First-principles data

| Formula | Space group | System | Functional | Remark | Net spin moment of the cell [μB] | Largest spin moment on one atom [μB] |
|---|---|---|---|---|---|---|
| CsTiTe2 | C2/c | neutral Cs interstitial, 32-atom cell | PBEsol | - | 9 | 1.013 |
| ordered In$_{0.25}$Al$_{0.75}$Te | No. 186 | Si dopant on an Al site (Si$_{\mathrm{Al}}$) (site 2 of 3), 1/18 substitution | r2SCAN+D3(BJ) | doubtful: the moment doesn't fit the electron count, so bands are partly filled on this k-mesh | 0.556 | 0.047 |
| Ca$_{2}$CdO$_{3}$ | No. 164 | N dopant on an O site (N$_{\mathrm{O}}$) (next to 3 Ca and 3 Cd), 1/12 substitution | PBEsol | - | 0.999 | 0.404 |
| CdI2-type nickel dioxide | - | Mg dopant on a Ni site (Mg$_{\mathrm{Ni}}$), 1/9 substitution | r2SCAN+D3(BJ) | - | 2 | 0.269 |